hybrid DFT (HSE06) run on Ti2Au2CuZnAl2 (P-4m2, tetragonal) finished: average DOS within approximately ±0.2 eV of the Fermi level = 0.378 states/eV per atom
hybrid DFT (HSE06) run on lanthanum copper antimonide (LaCuSb2) (P4/nmm, tetragonal) (remark: doubtful) finished: average DOS within approximately ±0.2 eV of the Fermi level = 0.203 states/eV per atom
hybrid DFT (HSE06) run on Ag3Al5 intermetallic (P-6m2, hexagonal) (remark: doubtful) finished: average DOS within approximately ±0.2 eV of the Fermi level = 0.280 states/eV per atom
DFT-PBEsol run on SrAl4 (I4/mmm) (remark: doubtful) finished: average DOS within approximately ±0.2 eV of the Fermi level = 0.404 states/eV per atom
optPBE-vdW run on zirconium niobium tungsten nitride (ZrNbW2N2) (Amm2, orthorhombic) finished: average DOS within approximately ±0.2 eV of the Fermi level = 0.634 states/eV per atom
DFT (LDA) run on Zr2CO (R3m, rhombohedral) finished: average DOS within approximately ±0.2 eV of the Fermi level = 0.167 states/eV per atom, average electron speed at the Fermi level = 4.352 10⁵ m/s
DFT (LDA) run on LaYPt2 intermetallic (Amm2, orthorhombic) finished: average DOS within approximately ±0.2 eV of the Fermi level = 0.643 states/eV per atom, average electron speed at the Fermi level = 4.935 10⁵ m/s
SOGGA11 run on Zr2As (I4/mmm), at 8 GPa finished: average DOS within approximately ±0.2 eV of the Fermi level = 0.545 states/eV per atom
hybrid DFT (HSE06) run on Ba2IrCu intermetallic (R3m, rhombohedral) finished: average DOS within approximately ±0.2 eV of the Fermi level = 0.361 states/eV per atom
DFT-PBEsol run on cobalt platinum selenide (CoPtSe4) (P2/m, monoclinic), -3% strain applied along the [010] axis finished: average DOS within approximately ±0.2 eV of the Fermi level = 0.386 states/eV per atom
DFT (r2SCAN) run on cobalt iridium germanide (CoIrGe2) (Pmc21, orthorhombic) (remark: doubtful: the average over energy may be far from the value at the Fermi level itself, and can even change the other way) finished: average DOS within approximately ±0.2 eV of the Fermi level = 0.388 states/eV per atom
r²SCAN+SOC run on Hf5ZrGa2N2 (Amm2) finished: average DOS within approximately ±0.2 eV of the Fermi level = 0.478 states/eV per atom
GAM run on Sc3Ag2Al intermetallic (P-3m1, trigonal) finished: average DOS within approximately ±0.2 eV of the Fermi level = 1.008 states/eV per atom
hybrid DFT (HSE06) run on BaAgSn intermetallic (P63/mmc, hexagonal) finished: average DOS within approximately ±0.2 eV of the Fermi level = 0.722 states/eV per atom, Voigt–Reuss–Hill shear modulus = 11.47 GPa, E_VRH = 31.13 GPa, second-order elastic constant C11 = 61.92 GPa, second-order elastic constant C12 = 50.76 GPa, second-order elastic constant C13 = 19.10 GPa
DFT-PBEsol run on CoMo3 intermetallic (Immm, orthorhombic), +0.5% strain applied along the [001] axis finished: average DOS within approximately ±0.2 eV of the Fermi level = 1.069 states/eV per atom, average electron speed at the Fermi level = 3.448 10⁵ m/s, electron spin polarization in an energy window around E_F = -22.66 %, maximum spin magnetic moment on a single atom = 1.107 μ_B, total energy per atom referenced to zero strain = 0.214 meV per atom, axial stress under uniaxial loading (tensile positive) = 1.101 GPa
LAK run on Mo2PtRh intermetallic (Pmm2, orthorhombic) finished: average DOS within approximately ±0.2 eV of the Fermi level = 0.533 states/eV per atom, average electron speed at the Fermi level = 5.843 10⁵ m/s
hybrid DFT (HSE06) run on Ta5Fe intermetallic (P4/mmm, tetragonal), ε_biax = +2.4% in the (100) plane, all other strains zero finished: average DOS within approximately ±0.2 eV of the Fermi level = 0.792 states/eV per atom, electron spin polarization in an energy window around E_F = 3.49 %, maximum spin magnetic moment on a single atom = 2.853 μ_B, total energy per atom referenced to zero strain = 21.85 meV per atom, direction-averaged in-plane stress σ_ip (positive for tension) = 8.384 GPa
DFT-PBEsol run on CaLaAuCu (F-43m) finished: average DOS within approximately ±0.2 eV of the Fermi level = 0.685 states/eV per atom, average electron speed at the Fermi level = 4.625 10⁵ m/s, Voigt–Reuss–Hill shear modulus = 24.36 GPa, E_VRH = 64.65 GPa, second-order elastic constant C11 = 90.91 GPa, second-order elastic constant C12 = 48.03 GPa
DFT-PBEsol run on titanium zirconium tin phosphide (TiZrSn2P2) (P4mm, tetragonal) finished: average DOS within approximately ±0.2 eV of the Fermi level = 0.497 states/eV per atom
DFT (r2SCAN) run on zirconium(IV) telluride (R-3m, rhombohedral) finished: average DOS within approximately ±0.2 eV of the Fermi level = 0.219 states/eV per atom
DFT (r2SCAN) run on TaV2Mo5 intermetallic (I4/mmm, tetragonal), fixed TaNb2Mo5 cell finished: average DOS within approximately ±0.2 eV of the Fermi level = 0.564 states/eV per atom
HSE06+D3(BJ) run on Ti3S2Se2Te2 (P3m1, trigonal) finished: average DOS within approximately ±0.2 eV of the Fermi level = 0.234 states/eV per atom
r²SCAN-L run on LaRu2Si2N (I4/mmm, tetragonal) finished: average DOS within approximately ±0.2 eV of the Fermi level = 0.270 states/eV per atom
optB88-vdW run on LaZr2Ir2 intermetallic (I4/mmm, tetragonal), external pressure of 2 GPa finished: average DOS within approximately ±0.2 eV of the Fermi level = 0.750 states/eV per atom